Relaxed structures from a DFT study of Al on Si's site at the Si core of the Frank partial of vacancy type in SiC (P63mc)

They can include metastable forms and reference structures, such as a clean host or a free molecule. Learned potentials proposed many of the starting structures, and made any amorphous part.

The defect in the dipole's cell (AlC360Si359, net moment 1 μB), relaxed in r2SCAN:
720
Lattice="15.9459 -19.0004 0.0069 16.0182 19.0004 0.1043 0 0 12.3107" pbc="T T T"
C 15.936 -9.071 0.031
Si 19.473 -8.435 0.049
C 21.25 -9 0.052
C 14.197 -6.485 0.051
C 19.479 -6.548 0.073
Si 15.984 -5.93 0.07
Si 21.236 -5.867 0.075
C 16.031 -4.059 0.107
C 21.248 -4.002 0.096
C 10.71 -3.707 0.071
Si 17.798 -3.438 0.112
Si 12.552 -3.339 0.106
C 8.99 2.868 0.118
Si 21.252 3.989 0.148
C 10.689 5.605 0.116
Si 7.114 5.748 0.065
C 16.011 5.928 0.124
C 21.276 5.852 0.107
Si 12.461 6.378 0.12
Si 17.772 6.571 0.116
C 7.125 7.65 0.064
C 12.469 8.252 0.097
C 17.769 8.462 0.091
Si 10.661 8.684 0.087
Si 15.992 9.08 0.091
C 10.662 10.559 0.065
C 17.875 -1.565 0.152
C 12.692 -1.512 0.19
Si 10.988 -0.872 0.248
Si 16.139 -0.936 0.163
Si 21.367 -0.916 0.152
C 16.128 0.929 0.195
Si 19.546 1.55 0.224
Si 14.396 1.551 0.209
C 14.296 3.408 0.164
C 19.494 3.421 0.157
Si 10.739 3.754 0.154
Si 16.037 4.057 0.154
C 11.046 0.915 0.295
C 21.28 0.915 0.307
Si 9.238 1.044 0.398
Si 6.325 0.248 1.222
C 4.487 -0.356 1.348
C 25.26 0.463 1.345
C 7.999 -3.323 1.4
C 2.628 -2.901 1.443
Si 4.45 -2.311 1.416
Si 0.772 0.321 1.423
C 16.779 -16.751 1.468
C 18.615 -14.199 1.519
C 13.233 -14.026 1.5
Si 15.03 -13.483 1.512
Si 20.401 -13.517 1.546
C 15.042 -11.564 1.542
C 9.73 -11.092 1.518
Si 13.285 -10.819 1.536
C 7.945 -8.385 1.5
Si 11.515 -8.146 1.538
C 6.165 -5.675 1.475
Si 7.969 -5.232 1.458
Si 24.242 -1.114 1.537
C 30.886 -0.305 1.533
Si 27.196 0.559 1.465
C 6.345 2.287 1.475
Si 2.653 2.88 1.468
C 20.4 -11.59 1.574
Si 18.606 -10.994 1.562
C 18.597 -9.096 1.582
C 13.266 -8.926 1.555
C 23.922 -8.754 1.602
Si 16.83 -8.456 1.578
Si 22.117 -8.308 1.597
C 16.844 -6.566 1.605
C 22.112 -6.442 1.612
C 11.521 -6.262 1.557
Si 18.611 -5.937 1.615
Si 13.342 -5.833 1.593
Si 23.862 -5.714 1.601
C 18.645 -4.064 1.644
C 13.399 -3.982 1.64
C 23.823 -3.897 1.607
Si 20.398 -3.406 1.644
Si 9.814 -3.021 1.614
Si 25.491 -3.002 1.583
C 29.153 -2.969 1.628
C 27.36 2.548 1.568
Si 29.185 3.035 1.573
Si 8.033 3.314 1.63
Si 23.88 3.801 1.577
C 8.027 5.216 1.618
C 23.932 5.65 1.588
Si 25.753 6.008 1.601
Si 9.778 6.1 1.646
Si 20.416 6.508 1.643
C 9.797 7.979 1.628
Si 7.981 8.374 1.606
C 15.124 8.42 1.635
C 20.418 8.391 1.621
Si 23.993 8.724 1.607
Si 13.331 8.944 1.631
Si 18.655 9.077 1.625
C 13.321 10.837 1.608
C 18.642 10.975 1.606
Si 11.513 11.302 1.602
Si 22.201 11.413 1.601
Si 16.856 11.633 1.603
C 11.499 13.206 1.59
C 16.842 13.554 1.583
Si 13.224 14.104 1.589
Si 18.634 14.172 1.575
Si 14.957 16.74 1.561
Si 15.186 -3.419 1.652
C 15.279 -1.554 1.7
C 20.493 -1.545 1.685
Si 13.557 -0.916 1.727
Si 18.737 -0.938 1.695
Si 16.964 1.562 1.733
C 11.681 3.32 1.705
C 16.897 3.437 1.697
C 22.094 3.36 1.691
Si 13.416 3.992 1.697
Si 18.645 4.055 1.692
C 13.373 5.839 1.663
C 18.642 5.93 1.658
Si 15.128 6.537 1.659
C 9.937 -1.183 1.818
C 13.571 0.925 1.758
C 18.699 0.927 1.753
Si 11.837 1.51 1.808
Si 22.173 1.513 1.885
C 8.764 -0.103 2.063
C 7.303 -0.571 2.574
Si 24.483 1.275 2.83
Si 7.176 -2.524 2.893
Si 3.55 0.308 2.919
C 14.038 -16.687 3.003
Si 15.866 -16.097 3.011
C 15.911 -14.169 3.046
Si 12.38 -13.292 3.043
Si 8.847 -7.852 3.039
C 8.835 -5.95 3.016
Si 5.31 -4.952 3.006
C 5.345 -3.003 2.965
C 1.715 -0.324 2.953
C 28.061 -0.262 3.034
C 3.582 2.239 2.998
Si 5.393 2.914 3.024
Si 17.708 -13.554 3.061
C 17.716 -11.635 3.093
C 12.383 -11.377 3.07
Si 15.941 -10.967 3.087
Si 21.263 -10.885 3.122
Si 10.636 -10.567 3.06
C 15.935 -9.071 3.109
C 21.25 -8.999 3.13
C 10.601 -8.674 3.071
Si 14.179 -8.364 3.101
Si 19.473 -8.434 3.127
Si 24.799 -8.042 3.14
C 14.197 -6.486 3.129
C 24.798 -6.175 3.139
Si 15.984 -5.93 3.147
Si 10.662 -5.575 3.096
Si 26.525 -5.271 3.131
C 10.71 -3.707 3.149
Si 22.986 -3.319 3.139
C 26.491 -3.347 3.127
Si 28.175 -2.356 3.092
C 23.157 -1.421 3.11
Si 29.952 0.353 3.067
C 24.698 3.096 3.095
Si 26.543 3.335 3.111
C 5.381 4.87 3.078
C 26.599 5.258 3.137
Si 7.114 5.748 3.143
Si 23.075 6.33 3.139
C 7.125 7.65 3.142
C 23.076 8.206 3.145
C 10.663 10.559 3.143
C 21.304 10.846 3.143
C 15.977 10.977 3.147
Si 14.176 11.552 3.144
Si 19.537 11.585 3.141
C 14.153 13.479 3.129
C 19.529 13.506 3.118
Si 15.927 14.187 3.119
C 15.918 16.117 3.101
Si 17.725 16.747 3.086
C 19.479 -6.548 3.151
Si 21.235 -5.866 3.154
C 16.031 -4.059 3.185
C 21.246 -4.001 3.177
Si 17.797 -3.438 3.19
Si 12.552 -3.339 3.184
C 17.875 -1.565 3.23
Si 16.138 -0.936 3.241
Si 21.365 -0.915 3.23
C 8.99 2.868 3.196
C 14.296 3.408 3.241
C 19.494 3.421 3.235
Si 10.739 3.754 3.232
Si 21.251 3.989 3.225
Si 16.037 4.057 3.232
C 10.689 5.605 3.194
C 16.011 5.928 3.202
C 21.276 5.851 3.184
Si 12.461 6.378 3.197
Si 17.773 6.571 3.194
C 12.469 8.251 3.175
C 17.769 8.461 3.169
Si 10.661 8.683 3.164
Si 21.321 8.955 3.155
Si 15.993 9.078 3.169
C 12.692 -1.512 3.268
Si 10.988 -0.872 3.326
C 16.128 0.929 3.273
Si 14.396 1.551 3.287
Si 19.544 1.55 3.302
C 11.046 0.915 3.372
C 21.278 0.916 3.384
Si 9.238 1.044 3.476
Si 6.326 0.248 4.3
C 4.488 -0.356 4.426
C 25.258 0.461 4.423
C 16.779 -16.752 4.545
Si 7.97 -5.232 4.536
C 7.999 -3.323 4.478
C 2.633 -2.901 4.522
Si 4.453 -2.311 4.495
Si 0.779 0.322 4.501
Si 27.189 0.529 4.549
Si 2.654 2.88 4.546
C 18.615 -14.199 4.597
C 13.231 -14.033 4.577
Si 15.028 -13.486 4.589
Si 20.4 -13.517 4.624
C 15.041 -11.567 4.62
C 9.729 -11.093 4.596
Si 18.605 -10.995 4.639
Si 13.285 -10.82 4.614
C 13.266 -8.926 4.633
C 7.945 -8.385 4.577
Si 11.515 -8.146 4.616
C 11.521 -6.262 4.635
C 6.166 -5.675 4.552
Si 24.233 -1.107 4.615
C 30.89 -0.307 4.613
C 6.346 2.287 4.553
C 27.363 2.527 4.639
Si 14.969 16.75 4.63
C 20.399 -11.59 4.651
C 18.597 -9.096 4.659
C 23.923 -8.751 4.679
Si 16.83 -8.456 4.655
Si 22.118 -8.306 4.674
C 16.844 -6.567 4.683
C 22.116 -6.44 4.689
Si 18.611 -5.937 4.693
Si 13.342 -5.832 4.67
Si 23.867 -5.712 4.678
C 18.644 -4.064 4.723
C 13.399 -3.982 4.718
C 23.842 -3.892 4.677
Si 15.186 -3.419 4.729
Si 20.396 -3.405 4.722
Si 9.815 -3.021 4.691
Si 25.501 -2.982 4.666
C 29.109 -2.937 4.655
Si 29.184 3.027 4.65
Si 8.034 3.314 4.707
Si 23.879 3.8 4.654
C 8.027 5.216 4.695
C 23.932 5.649 4.666
C 13.373 5.839 4.741
C 18.642 5.93 4.736
Si 25.753 6.008 4.679
Si 9.778 6.1 4.724
Si 15.128 6.537 4.736
Si 20.416 6.508 4.721
C 9.796 7.979 4.706
Si 7.981 8.375 4.683
C 15.124 8.42 4.712
C 20.418 8.39 4.699
Si 23.993 8.723 4.685
Si 13.33 8.942 4.709
Si 18.655 9.076 4.703
C 13.32 10.836 4.686
C 18.643 10.974 4.684
Si 11.511 11.298 4.679
Si 22.201 11.413 4.679
Si 16.857 11.632 4.681
C 11.497 13.209 4.668
C 16.845 13.553 4.661
Si 13.22 14.085 4.658
Si 18.637 14.172 4.653
C 15.279 -1.554 4.778
C 20.492 -1.544 4.763
Si 13.556 -0.916 4.805
Si 18.736 -0.938 4.773
C 13.571 0.925 4.835
C 18.698 0.927 4.831
Si 16.964 1.562 4.811
C 11.681 3.32 4.783
C 16.897 3.437 4.774
C 22.093 3.36 4.769
Si 13.416 3.992 4.775
Si 18.645 4.055 4.769
C 9.937 -1.183 4.896
Si 11.837 1.509 4.886
Si 22.172 1.513 4.962
C 8.765 -0.103 5.141
C 7.303 -0.571 5.652
Si 24.483 1.274 5.91
C 5.348 -3.003 6.043
Si 7.178 -2.524 5.971
C 1.716 -0.325 6.031
Si 3.552 0.308 5.997
C 14.038 -16.69 6.081
Si 15.866 -16.098 6.09
C 15.911 -14.17 6.124
Si 17.707 -13.554 6.139
Si 12.38 -13.295 6.121
C 12.383 -11.379 6.148
Si 10.636 -10.566 6.137
C 10.601 -8.673 6.148
Si 8.848 -7.852 6.116
C 8.835 -5.95 6.094
Si 5.311 -4.952 6.084
C 28.058 -0.268 6.116
Si 29.955 0.353 6.149
C 3.582 2.238 6.076
Si 5.393 2.914 6.102
C 17.715 -11.636 6.171
Si 15.941 -10.968 6.164
Si 21.263 -10.884 6.199
C 15.935 -9.072 6.187
C 21.251 -8.999 6.207
Si 14.179 -8.365 6.179
Si 19.473 -8.434 6.204
Si 24.799 -8.041 6.219
C 14.196 -6.486 6.207
C 19.48 -6.547 6.228
C 24.799 -6.173 6.217
Si 15.983 -5.93 6.225
Si 21.237 -5.866 6.231
Si 10.663 -5.575 6.174
Si 26.524 -5.269 6.213
C 10.71 -3.707 6.227
Si 22.994 -3.318 6.214
C 26.491 -3.341 6.206
Si 28.16 -2.34 6.178
C 23.158 -1.421 6.188
C 24.698 3.095 6.172
Si 26.544 3.327 6.188
C 5.381 4.87 6.155
C 26.599 5.253 6.212
Si 7.114 5.748 6.221
Si 23.074 6.33 6.216
C 7.126 7.651 6.219
C 23.076 8.206 6.222
C 17.769 8.462 6.246
Si 10.66 8.683 6.242
Si 21.321 8.955 6.233
Si 15.992 9.078 6.246
C 10.663 10.56 6.221
C 21.304 10.846 6.22
C 15.975 10.978 6.224
Si 14.174 11.551 6.22
Si 19.537 11.585 6.218
C 14.15 13.488 6.2
C 19.531 13.506 6.196
Si 15.928 14.185 6.195
C 15.906 16.115 6.173
Si 17.724 16.747 6.161
C 16.03 -4.059 6.262
C 21.252 -4 6.251
Si 17.796 -3.438 6.267
Si 12.552 -3.339 6.261
C 17.875 -1.565 6.308
C 12.692 -1.512 6.345
Si 16.138 -0.935 6.319
Si 21.364 -0.915 6.308
C 8.99 2.868 6.273
C 14.296 3.408 6.319
C 19.494 3.421 6.313
Si 10.739 3.753 6.309
Si 21.251 3.989 6.303
Si 16.037 4.057 6.31
C 10.689 5.605 6.272
C 16.011 5.928 6.279
C 21.276 5.851 6.262
Si 12.461 6.377 6.275
Si 17.772 6.571 6.271
C 12.468 8.25 6.252
Si 10.988 -0.872 6.404
C 11.046 0.915 6.45
C 16.128 0.929 6.35
Si 14.396 1.551 6.364
Si 19.545 1.55 6.38
C 21.279 0.916 6.462
Si 9.238 1.044 6.553
Si 6.326 0.248 7.377
C 4.488 -0.356 7.504
C 25.259 0.461 7.502
C 16.779 -16.752 7.623
C 6.166 -5.675 7.63
Si 7.97 -5.232 7.614
C 7.999 -3.323 7.556
C 2.633 -2.901 7.596
Si 4.453 -2.311 7.571
Si 0.779 0.322 7.58
Si 27.189 0.529 7.637
C 6.346 2.287 7.63
Si 2.654 2.88 7.624
C 18.615 -14.199 7.674
C 13.231 -14.032 7.655
Si 15.028 -13.486 7.668
Si 20.4 -13.517 7.701
C 15.041 -11.566 7.698
C 20.4 -11.59 7.728
C 9.729 -11.092 7.672
Si 18.605 -10.995 7.717
Si 13.285 -10.82 7.691
C 18.597 -9.096 7.736
C 13.266 -8.926 7.71
Si 16.83 -8.456 7.732
C 7.945 -8.385 7.655
Si 11.515 -8.146 7.694
C 11.521 -6.262 7.713
Si 13.342 -5.832 7.748
C 29.109 -2.936 7.71
Si 24.233 -1.107 7.696
C 30.891 -0.306 7.691
C 27.363 2.527 7.716
Si 29.184 3.028 7.73
Si 23.879 3.801 7.732
C 23.932 5.65 7.743
C 11.497 13.21 7.744
C 16.845 13.553 7.736
Si 13.22 14.086 7.737
Si 18.637 14.172 7.73
Si 14.97 16.75 7.709
C 23.923 -8.751 7.756
Si 22.118 -8.306 7.751
C 16.844 -6.567 7.76
C 22.116 -6.44 7.766
Si 18.611 -5.937 7.77
Si 23.867 -5.711 7.757
C 18.644 -4.064 7.798
C 13.399 -3.982 7.796
C 23.842 -3.892 7.753
Si 15.186 -3.419 7.807
Si 20.396 -3.405 7.797
Si 9.815 -3.021 7.769
Si 25.501 -2.981 7.753
C 20.493 -1.544 7.84
Si 8.034 3.314 7.785
C 22.093 3.36 7.846
Si 18.645 4.055 7.847
C 8.027 5.216 7.773
C 13.373 5.839 7.819
C 18.642 5.93 7.814
Si 25.753 6.008 7.754
Si 9.778 6.1 7.802
Si 15.128 6.537 7.814
Si 20.416 6.508 7.799
C 9.796 7.979 7.784
Si 7.981 8.375 7.761
C 15.124 8.42 7.79
C 20.418 8.391 7.776
Si 23.993 8.724 7.762
Si 13.33 8.942 7.787
Si 18.655 9.076 7.781
C 13.32 10.836 7.762
C 18.643 10.975 7.761
Si 11.511 11.299 7.758
Si 22.201 11.413 7.757
Si 16.857 11.632 7.759
C 15.279 -1.554 7.856
Si 13.556 -0.916 7.882
Si 18.737 -0.938 7.851
C 13.571 0.925 7.913
C 18.699 0.927 7.909
Si 16.964 1.562 7.889
C 11.681 3.32 7.861
C 16.897 3.437 7.852
Si 13.416 3.992 7.853
C 9.937 -1.183 7.974
Si 11.837 1.509 7.964
Si 22.173 1.514 8.04
C 8.764 -0.103 8.218
C 7.303 -0.571 8.729
Si 7.176 -2.524 9.049
Si 24.485 1.275 8.99
C 5.345 -3.003 9.121
C 1.716 -0.324 9.109
Si 3.551 0.308 9.075
C 14.039 -16.686 9.159
Si 15.866 -16.096 9.169
C 15.912 -14.169 9.202
Si 17.708 -13.554 9.217
Si 12.38 -13.291 9.198
C 17.716 -11.635 9.248
C 12.383 -11.377 9.225
Si 15.941 -10.967 9.242
Si 10.636 -10.566 9.214
C 10.601 -8.673 9.226
Si 8.847 -7.851 9.194
C 8.835 -5.95 9.171
Si 5.31 -4.952 9.162
C 28.061 -0.26 9.197
Si 29.953 0.354 9.23
C 3.583 2.239 9.154
Si 5.393 2.914 9.179
C 24.699 3.098 9.249
C 5.381 4.87 9.233
C 15.918 16.117 9.244
Si 17.725 16.747 9.236
Si 21.263 -10.885 9.276
C 15.935 -9.071 9.264
C 21.25 -8.999 9.284
Si 14.179 -8.364 9.256
Si 19.473 -8.434 9.282
Si 24.799 -8.041 9.297
C 14.197 -6.486 9.284
C 19.479 -6.548 9.305
C 24.798 -6.174 9.294
Si 15.984 -5.93 9.302
Si 21.235 -5.866 9.308
Si 10.662 -5.575 9.252
Si 26.525 -5.27 9.295
C 16.031 -4.059 9.34
C 21.246 -4.001 9.325
C 10.71 -3.707 9.305
Si 17.797 -3.438 9.345
Si 12.552 -3.339 9.339
Si 22.987 -3.319 9.29
C 26.492 -3.346 9.287
Si 28.176 -2.354 9.264
C 23.159 -1.421 9.267
Si 26.544 3.338 9.263
C 26.599 5.26 9.287
C 10.689 5.605 9.349
Si 7.114 5.748 9.298
C 21.276 5.852 9.34
Si 23.075 6.33 9.294
Si 17.773 6.571 9.349
C 7.125 7.651 9.297
C 23.076 8.206 9.3
C 12.469 8.251 9.33
C 17.769 8.461 9.324
Si 10.661 8.683 9.32
Si 21.321 8.955 9.311
Si 15.993 9.078 9.324
C 10.663 10.559 9.298
C 21.304 10.846 9.298
C 15.977 10.977 9.302
Si 14.176 11.552 9.296
Si 19.537 11.585 9.296
C 14.153 13.479 9.272
C 19.529 13.506 9.274
Si 15.927 14.187 9.271
C 17.875 -1.565 9.385
C 12.692 -1.512 9.423
Si 16.139 -0.936 9.396
Si 21.366 -0.914 9.386
C 16.128 0.929 9.428
Si 14.396 1.551 9.442
C 8.99 2.868 9.351
C 14.296 3.408 9.397
C 19.494 3.421 9.391
Si 10.739 3.754 9.387
Si 21.252 3.989 9.381
Si 16.037 4.057 9.387
C 16.011 5.928 9.357
Si 12.461 6.378 9.353
Si 10.988 -0.872 9.482
C 11.046 0.915 9.528
C 21.28 0.916 9.54
Si 19.545 1.55 9.458
Si 9.238 1.044 9.631
Si 6.325 0.248 10.455
C 7.998 -3.323 10.633
Si 4.45 -2.311 10.65
C 4.487 -0.356 10.582
C 25.263 0.464 10.579
C 16.779 -16.751 10.701
C 13.233 -14.025 10.732
Si 15.03 -13.482 10.745
C 7.945 -8.385 10.733
C 6.165 -5.675 10.708
Si 7.969 -5.232 10.692
C 29.153 -2.965 10.738
C 2.628 -2.901 10.676
Si 0.773 0.321 10.658
Si 27.198 0.562 10.719
C 6.345 2.287 10.708
Si 2.654 2.88 10.701
C 18.615 -14.199 10.752
Si 20.401 -13.516 10.779
C 15.042 -11.564 10.775
C 20.4 -11.59 10.806
C 9.73 -11.092 10.75
Si 18.606 -10.994 10.794
Si 13.285 -10.819 10.769
C 18.597 -9.096 10.814
C 13.266 -8.925 10.788
C 23.922 -8.754 10.833
Si 16.83 -8.456 10.81
Si 22.117 -8.307 10.829
Si 11.515 -8.146 10.771
C 16.844 -6.566 10.838
C 22.113 -6.442 10.843
C 11.521 -6.262 10.79
Si 18.611 -5.937 10.848
Si 13.342 -5.832 10.826
Si 23.863 -5.713 10.835
C 23.824 -3.897 10.823
Si 9.814 -3.021 10.847
Si 25.492 -3.001 10.838
Si 24.244 -1.113 10.772
C 30.888 -0.305 10.77
C 27.361 2.552 10.785
Si 29.185 3.037 10.807
Si 23.88 3.801 10.81
C 23.932 5.65 10.821
Si 25.753 6.009 10.832
Si 7.981 8.374 10.838
Si 23.993 8.724 10.84
C 13.321 10.838 10.84
C 18.642 10.975 10.839
Si 11.513 11.303 10.835
Si 22.201 11.413 10.834
Si 16.856 11.634 10.837
C 11.499 13.207 10.822
C 16.842 13.554 10.815
Si 13.223 14.106 10.806
Si 18.634 14.172 10.808
Si 14.958 16.74 10.778
C 18.645 -4.064 10.877
C 13.399 -3.982 10.873
Si 15.186 -3.419 10.885
Si 20.398 -3.406 10.876
C 15.279 -1.554 10.933
C 20.494 -1.545 10.918
Si 18.738 -0.938 10.929
Si 8.033 3.314 10.863
C 11.681 3.32 10.938
C 16.897 3.437 10.93
C 22.094 3.36 10.924
Si 13.416 3.992 10.93
Si 18.645 4.055 10.925
C 8.027 5.216 10.85
C 13.373 5.84 10.897
C 18.642 5.93 10.892
Si 9.778 6.1 10.88
Si 15.128 6.537 10.892
Si 20.416 6.508 10.876
C 9.796 7.979 10.861
C 15.124 8.42 10.868
C 20.418 8.391 10.854
Si 13.331 8.944 10.865
Si 18.655 9.077 10.858
Si 13.557 -0.916 10.96
C 13.571 0.925 10.991
C 18.699 0.927 10.986
Si 11.837 1.51 11.042
Si 16.965 1.562 10.966
C 9.937 -1.183 11.051
Si 22.174 1.514 11.118
C 8.764 -0.103 11.296
C 7.303 -0.571 11.807
Si 7.176 -2.524 12.126
Si 24.483 1.275 12.065
C 14.047 -16.671 12.236
Si 15.868 -16.09 12.245
C 8.834 -5.95 12.249
Si 5.309 -4.952 12.239
C 5.345 -3.003 12.198
C 1.713 -0.325 12.187
Si 3.549 0.308 12.153
C 3.582 2.238 12.231
C 15.915 -14.164 12.279
Si 17.709 -13.551 12.294
Si 12.381 -13.29 12.276
C 17.717 -11.634 12.326
C 12.383 -11.376 12.303
Si 15.942 -10.966 12.32
Si 10.636 -10.566 12.293
C 10.601 -8.673 12.303
Si 14.179 -8.364 12.334
Si 8.847 -7.851 12.272
Si 10.662 -5.575 12.329
Al 28.142 -2.3 12.334
C 23.159 -1.423 12.343
C 28.063 -0.153 12.265
Si 29.938 0.372 12.302
Si 5.393 2.913 12.257
C 24.699 3.097 12.327
Si 26.544 3.337 12.343
C 5.38 4.87 12.311
C 15.903 16.115 12.328
Si 17.716 16.747 12.316
Si 21.263 -10.885 12.354
Si 24.796 -8.045 12.374
C 24.79 -6.184 12.372
Si 26.511 -5.272 12.368
C 26.424 -3.403 12.364
Si 22.991 -3.321 12.37
C 26.599 5.26 12.367
Si 23.075 6.33 12.372
C 23.076 8.206 12.378
Si 21.321 8.955 12.389
C 21.304 10.847 12.376
C 15.974 10.98 12.38
Si 14.173 11.56 12.375
Si 19.536 11.585 12.374
C 14.148 13.493 12.355
C 19.528 13.506 12.352
Si 15.922 14.189 12.35
